First-principles data

## non-crystalline SiO2 bearing 4.1 surface OH groups per nm², reaction O-H* + O-PO(OMe)2* → (O)2PO(OMe)* + MeOH (later ligand exchange; following O-H* + PO(OMe)3 → O-PO(OMe)2* + MeOH; the grafted P is bonded to one O of the surface), simulation cell of area 1.45 nm²
transition-state theory on HSE06-D3(BJ)//r2SCAN+rVV10 results
remark: r2SCAN+rVV10 missed its lab check on barriers; one patch of a glass that a learned potential made
log10 of the barrier-crossing rate constant (k in s⁻¹) at 100 °C: -19.3
log10 of the barrier-crossing rate constant (k in s⁻¹) at 200 °C: -12.9
log10 of the barrier-crossing rate constant (k in s⁻¹) at 300 °C: -8.7
log10 of the barrier-crossing rate constant (k in s⁻¹) at 400 °C: -5.7